Simulation summary

At the r²SCAN level, triclinic MnTi<sub>5</sub>Se<sub>10</sub> (space group No. 2) shows a B/G ratio of 1.39, a speed of longitudinal sound waves of 4.07 km s⁻¹, a transverse wave speed c<sub>T</sub> of 2.47 km s⁻¹, an average sound speed v<sub>avg</sub> of 2.73 km s⁻¹, a T<sub>D</sub> of 291 K and a minimum phonon thermal conductivity of 0.64 W/m-K.